A surface Ta atom (bonded to H and 10 Ta, and to C and Ga of the adsorbate; 0.1 Å above the adsorbate-free surface's top heavy atom) beside reacted GaMe3 (split into CH3Ga (on Ta) and 2 × CH3 (on Ta)) on uncovered (110) face of tantalum (coverage 0.81 per nm²) was studied in r2SCAN+rVV10 (remark: other products may be lower), where its bond length Ta-H equals 2.14 Å, its shortest bond length Ta-Ta equals 2.81 Å, its longest bond length Ta-Ta equals 3.36 Å, its bond length Ta-C (to the adsorbate) equals 2.45 Å and its bond length Ta-Ga (to the adsorbate) equals 2.77 Å.